Simulation summary

Task: estimate the PBEsol ΔSCF on r²SCAN+rVV10 geometries result for an O atom (in C7H6O; bonded to C, and to Si of the surface; accepting an H bond from O) of reacted benzaldehyde (inserted into a surface Si-O bond) on amorphous SiO2 with 4.1 OH per nm² (coverage 0.69 per nm²) (remark: its lab check passed, but had no case like this; one small patch, and a learned potential made the glass; the surface is metastable, as it has a lower form; other products may be lower).
Answer: O 1s binding energy (referenced to the vacuum level of the adsorbate-free surface, calibrated to one measured line) 538.45 eV and O 1s relative binding energy (substrate line set to zero) 0.29 eV